Simulation summary

crystal & symmetry & case & theory & remark & result \\
\hline
Sc₃AuGa₂ & #123 & - & r²SCAN & - & average volume per atom 19 A^3/atom \\
Ga₄Al₂PSb₅ & #8 & - & PBEsol & - & average volume per atom 27 A^3/atom \\
Rh₂Ga₂Ge & #164 & neutral hydrogen interstitial, calculated in a cell of 30 atoms & r²SCAN & - & density of states N(E) averaged over approximately E_F ± 0.4 eV 0.409 states/eV per atom \\
fcc Cu & - & tin at a substitutional site, substitution level 1/27 & HSE06 & doubtful: it includes the strain energy of another functional's geometry & energy of substitution 0.2 eV \\
Sc₃Hf₂Sb₃ & #193 & antimony-site bismuth, substitution level 1/12 & rSCAN & doubtful: it includes the strain energy of another functional's geometry & energy of substitution 0.9 eV \\
Co₂Pd₂Ni₅ & - & slab model of the (100) surface, ~10 Å thick, indexed on the ordered crystal's axes, outermost Co replaced by Pt & PBEsol+DMFT & - & largest persistent d-electron local moment in the paramagnet 1.535 Bohr magnetons; maximum short-time (τ = 0) d-shell moment 1.855 Bohr magnetons; quasiparticle mass enhancement 1/Z 3.098 \\
SrZrO3 & C2/m & neutral Zr interstitial, 40-atom cell & PBEsol & doubtful: the moment doesn't fit the electron count, so bands are partly filled on this k-mesh & cell spin magnetic moment 0.906 Bohr magnetons; largest single-site spin moment (m_max) 0.218 Bohr magnetons \\
Hf2Au2In & P42/mnm & (101) surface, 10.2 Å film & r²SCAN & - & work function Φ 3.9 eV \\
(010) BaCuSn surface & #12 & 8.7-Å-thick slab & PBEsol & - & work function Φ 3.3 eV \\
(0001) NbNi₃ surface & #194 & 4.3-Å-thick slab & TASK & - & density of states N(E) averaged over approximately E_F ± 0.2 eV 0.463 states/eV per atom \\
(10-10) SrPd₂Ga surface & #194 & 11.3-Å-thick slab & SOGGA & doubtful: it includes the strain energy of another functional's geometry & surface energy per unit area 1.4 J m-2 \\
Sr3SiO5 & I4/mcm & K substituting for Sr (8-fold site), 1 in 12 & SevenNet-0 (machine-learned potential) & - & energy of substitution 3.4 eV \\